Calculated properties

compound & space group & case & method & remark & result \\
\hline
LaCoGa6 & P4/mmm & - & DFT-PBEsol & - & bulk modulus 94 GPa \\
Pd8HgGe2 & C2/m & - & MACE-MPA-0 (machine-learned potential) & without LO-TO splitting & highest zone-center phonon 224 cm-1 \\
Fe3Pt2Ni & C2/m & at 9 GPa & DFT (r2SCAN) & - & density of states within about 0.2 eV of the Fermi level 0.532 states/eV per atom; spin polarisation near the Fermi level -49.57 %; largest spin moment on one atom 3.124 μB \\
Mg7Se5Te2 & R3m & - & hybrid DFT (HSE06) & - & calculated smallest direct gap 2.446 eV \\
SbSe2 & C2/m & -1% biaxial strain parallel to (001) & r²SCAN+D3(BJ) & - & electron effective mass 0.29 m_e \\
Al2Sr4Ge2AsP & Pm & - & DFT-PBEsol & - & median energy of the optical transitions 2.159 eV \\
Ag2CdGeS2Se2 & Fmm2 & - & DFT (r2SCAN) & - & formation energy -0.41 eV/atom \\
Ni3Pd3Fe2 & Pmmm & - & EAM (force field) & - & volume 12.8 Å³/atom \\